Within r²SCAN+rVV10, SnRhSr (P4/nmm) is found to have a volume per atom of 25.4 A^3/atom.